Formula; Symmetry; Method; Result
Re4S5Se3; P3m1, #156; rVV10; "D_calc 8.143 g/cm^3; mean nearest-neighbour (NN) spacing 2.468 Å; cell parameter a 3.293 Å; unit cell dimension c 24.79 Å; average nearest-neighbor distance at the 6-coordinate Re site 2.478 Å"
W4VRu; P4/mmm, #123; HSE06 hybrid DFT; N(E) within ~0.2 eV of E_F 0.571 states/eV per atom